Simulation summary

* Ag6InSn (P4/mmm), As substituting for Sn, 1 in 4: PBE electronic DOS in a window of about ±0.4 eV centered on the Fermi energy 0.292 states/eV per atom
* MgCuZn4O6 (P3m1): PBE (remark: doubtful) electronic DOS in a window of about ±0.4 eV centered on the Fermi energy 0.247 states/eV per atom, spin polarisation in the vicinity of the Fermi level -31.68 %
* hcp hafnium (P6_3/mmc), scandium at a substitutional site, 1 in 36: SCAN electronic DOS in a window of about ±0.4 eV centered on the Fermi energy 0.791 states/eV per atom
* ordered PtGe0.25Si0.75 (Pm), zinc incorporated on the silicon sublattice (site 1 of 3), 8.33% Zn: PBE electronic DOS in a window of about ±0.4 eV centered on the Fermi energy 0.243 states/eV per atom
* LaMg4Si3 (P4/mmm), neutral H interstitial, 32-atom cell: PBEsol electronic DOS in a window of about ±0.4 eV centered on the Fermi energy 0.261 states/eV per atom
* AgAl6 (C2/m): TPSS electronic DOS in a window of about ±0.4 eV centered on the Fermi energy 0.381 states/eV per atom
* ordered Na0.5Li0.5Sn2As2 (P-1), gallium incorporated on the tin sublattice (site 1 of 2), 1 in 12: PBE electronic DOS in a window of about ±0.4 eV centered on the Fermi energy 0.268 states/eV per atom
* Si3C (Imm2), boron incorporated on the silicon sublattice (site 1 of 3), 1.85% B: PBEsol electronic DOS in a window of about ±0.4 eV centered on the Fermi energy 0.140 states/eV per atom
* TaWMoSi6 (Cm), neutral hydrogen in an interstitial position, 27-atom cell: r²SCAN electronic DOS in a window of about ±0.4 eV centered on the Fermi energy 0.183 states/eV per atom
* ordered Sn0.125Ge0.625Si0.25 (P3m1), neutral tin monovacancy, 32-atom cell: GFN1-xTB (tight binding) electronic DOS in a window of about ±0.4 eV centered on the Fermi energy 0.305 states/eV per atom
* hessite (silver telluride): r2SCAN+D4 (remark: doubtful) electronic DOS in a window of about ±0.4 eV centered on the Fermi energy 0.042 states/eV per atom
* Li18Si5Ge3 (P3m1): PBE electronic DOS in a window of about ±0.4 eV centered on the Fermi energy 0.202 states/eV per atom, mixing enthalpy with respect to P63/mmc Li9Ge4 and P63/mmc Li9Si4 3.235 meV/atom
* Ti3MoW2Se12 (P-62m): r2SCAN+rVV10 electronic DOS in a window of about ±0.4 eV centered on the Fermi energy 0.227 states/eV per atom, mixing enthalpy with respect to P-6m2 TiMoSe4 and P-6m2 TiWSe4 -1.121 meV/atom
* TaSiC2 (P3m1), V substituting for Si, 1 in 9: LDA electronic DOS in a window of about ±0.4 eV centered on the Fermi energy 0.373 states/eV per atom
* IrCo2NiSi4 (Pm): r²SCAN electronic DOS in a window of about ±0.4 eV centered on the Fermi energy 0.336 states/eV per atom
* Hf3Nb2Al3 (P63/mcm), Sc substituting for Nb, 25% Sc: r²SCAN electronic DOS in a window of about ±0.4 eV centered on the Fermi energy 0.750 states/eV per atom
* delta-WN (P-6m2), Sb substituting for W, 12.5% Sb: optB88-vdW electronic DOS in a window of about ±0.4 eV centered on the Fermi energy 0.237 states/eV per atom
* NbMoS4 (P-6m2), neutral sulfur monovacancy (next to 3 Nb), 24-atom cell: PBE+D3(BJ) electronic DOS in a window of about ±0.4 eV centered on the Fermi energy 0.277 states/eV per atom
* ZrCuSi2 (P4/nmm), Al substituting for Si (8-fold site), 1 in 16: r²SCAN electronic DOS in a window of about ±0.4 eV centered on the Fermi energy 0.397 states/eV per atom
* AlB2-type ZrB2 (P6/mmm), neutral N interstitial, 24-atom cell: r²SCAN electronic DOS in a window of about ±0.4 eV centered on the Fermi energy 0.162 states/eV per atom
* WMoCuAl5 (P4/mmm), neutral molybdenum on the aluminum site (next to 8 Al and 4 W), 32-atom cell: PBE electronic DOS in a window of about ±0.4 eV centered on the Fermi energy 0.302 states/eV per atom
* TiSnSe4 (P-3m1), Sb substituting for Ti, 1 in 4: optB88-vdW electronic DOS in a window of about ±0.4 eV centered on the Fermi energy 0.232 states/eV per atom
* Ag2Mg2CO (R3m), under -0.8% of biaxial strain in the (0001) plane (on the ordered crystal's own axes): r²SCAN electronic DOS in a window of about ±0.4 eV centered on the Fermi energy 0.276 states/eV per atom
* Si6CGe5 (P3m1): PBE electronic DOS in a window of about ±0.4 eV centered on the Fermi energy 0.074 states/eV per atom
* DyAl2 (Fd-3m), Hg substituting for Al, 25% Hg: PBE (remark: doubtful) electronic DOS in a window of about ±0.4 eV centered on the Fermi energy 1.625 states/eV per atom, spin polarisation in the vicinity of the Fermi level -62.82 %
* covellite CuS (P63/mmc), As substituting for S (4-fold site), 16.7% As: PBE electronic DOS in a window of about ±0.4 eV centered on the Fermi energy 0.354 states/eV per atom
* Ti2CN (R-3m), neutral nitrogen on the carbon site, 28-atom cell: rSCAN electronic DOS in a window of about ±0.4 eV centered on the Fermi energy 0.324 states/eV per atom
* V5B2Si (Fmmm): LDA electronic DOS in a window of about ±0.4 eV centered on the Fermi energy 0.450 states/eV per atom
* Si4Ge3C (P-43m): PBE electronic DOS in a window of about ±0.4 eV centered on the Fermi energy 0.100 states/eV per atom, VRH shear modulus G 63.52 GPa, aggregate Young's modulus Y (VRH) 154.9 GPa, mixing enthalpy with respect to F-43m SiGe and F-43m SiC 268.6 meV/atom, ν (Hill average) 0.220, Vickers hardness (empirical model) 9.591 GPa
* Li2Mg (Cmcm): PBEsol electronic DOS in a window of about ±0.4 eV centered on the Fermi energy 0.485 states/eV per atom
* rock-salt LaAs (Fm-3m), neutral As vacancy, 54-atom cell: PBEsol electronic DOS in a window of about ±0.4 eV centered on the Fermi energy 0.219 states/eV per atom
* Al2NP (R-3m), carbon incorporated on the nitrogen sublattice, 25% C: r2SCAN+D4 electronic DOS in a window of about ±0.4 eV centered on the Fermi energy 0.156 states/eV per atom